DFT results

MoNi2Pt2 (No. 12) | r²SCAN | elastic constant C11: 404 GPa | elastic constant C12: 226 GPa | elastic constant C13: 173 GPa | elastic constant C22: 358 GPa | elastic constant C23: 221 GPa | elastic constant C33: 391 GPa
KLiNp2Te4 (Cmcm), 237Np Mössbauer spectrum | r2SCAN+rVV10 | neptunium isomer shift referenced to NpAl2: 25 mm/s
NaPtO3 (No. 148) | r²SCAN | enthalpy of formation: -0.95 eV/atom
NbCoP2 (No. 62) | r²SCAN | unscreened plasma energy of the conduction electrons: 3.09 eV | unscreened plasma energy (minimum over polarisation directions): 2.23 eV | lowest bulk plasmon energy: 21.47 eV | total solar absorptance of an opaque surface: 50 % | T_lum (film thickness 10 nm): 24 % | hyperbolic bandwidth: 0.00 eV